DFT results

cubic SnEuCs2Cl6 in Fm-3m, no. 225
functional: r2SCAN+rVV10
average Cs Bader charge: 0.90 e
average Eu Bader charge: 1.57 e
average Sn Bader charge: 1.35 e
average Cl Bader charge: -0.79 e